Q: What does DFT-HSE06 give for a sulfur–vacancy defect pair (S_N–V_B) in cubic boron nitride (charge +1, spin 1/2, about Cs symmetry, nucleus: B with 3 N at 1.53 to 1.55 Å and 1 S at 1.88 Å, 3.1 Å from the atom with the most spin, mean of 2 alike) (remark: may be spin-contaminated; in a test radical the isotropic part was over 25% off the all-electron value)?
A: The a_iso(¹¹B) is 12.7 MHz and the ¹¹B anisotropic hyperfine constant b (A∥ = a + 2b) is 4.46 MHz.